DFT results

When a Zn atom (bonded to 4 O; 3.80 Å from the defect) at interstitial H (charge -1; as H on metal; nearest metals Zn at 1.7 Å, Zn at 1.8 Å, In at 2.1 Å, Zn at 3.1 Å and Zn at 3.7 Å) in a-In-Zn-O (cation ratio In:Zn = 1:2) is calculated with HSE06 on r2SCAN geometries (remark: such values missed their lab check; a learned potential made the glass; usually not the lowest form at this charge; the sign means little, as η is near 1), the C_Q (e²qQ/h) of ⁶⁷Zn is 17.8 MHz.
When the point defect C_In in InP (indium phosphide) (neutral, off-center C, 1 unpaired electron) is calculated with r2SCAN + T-matrix and Boltzmann transport (remark: this method missed its lab check; leaves out scattering by the defect's spin or reorientation), the lattice thermal conductivity κL (300 K, 1e17 defects/cm³) is 63.9 W m-1 K-1, the kL (300 K, defect conc. 1e18 cm⁻³) is 61.2 W m-1 K-1, the κL at room temperature with 1 × 10¹⁹ defects/cm³ is 46.3 W m-1 K-1, the lattice contribution to the thermal conductivity at room temperature with 1 × 10²⁰ defects per cm³ is 21.5 W m-1 K-1 and the lattice thermal conductivity (LTC) with 1 × 10^21 defects/cm^3 at room temperature is 8.73 W m-1 K-1.
When interstitial H in bixbyite In2O3 [Ia-3] (charge +1, no free-carrier scattering, 1e20 defects/cm³) is calculated with r2SCAN + T-matrix and Boltzmann transport (remark: this method missed its lab check on dopants that give free carriers; the defect's scattering is probably a little low), the κL reduction at room temperature is 5.0 % and the thermal resistivity increment ΔW (300 K) is 3.9 m K/kW.
We ran rev-vdW-DF2 on SiCl2N(CH3)2 adsorbed on the Si-terminated (10-11) surface of hexagonal MoSi2 and found that its q_Bader(ads) is -0.50 e, its ΔΦ upon adsorption (1 adsorbate per 1.07 nm²) is -0.39 eV and its highest-frequency harmonic mode of the adsorbate is 3051 cm-1.